GGA-PBEsol gives a sheet of Hf3S5Te (+3% biaxial strain in its plane) an electron affinity of 4.89 eV.
GGA-PBE predicts that a nanosheet of HfZrO₃Te (uniaxial strain of -1% parallel to the shortest primitive vector) (remark: doubtful) has an electron affinity of 4.11 eV.
PBE+D3(BJ) predicts that a nanosheet of Bi₂Sb₂SeTe₅ has an electron affinity of 4.38 eV.
PBE0@PBE gives a sheet of AsSbSTe2 (+2% biaxial strain in its plane) an electron affinity of 4.14 eV.